According to HSE06@PBE, Sn2GeSi3N8 [Pm] (+0.75% shear strain between [010] and [100]) has a calculated smallest direct gap of 3.225 eV.

According to HSE06@PBE, SnCdO2 [P4mm] has a calculated smallest direct gap of 1.449 eV.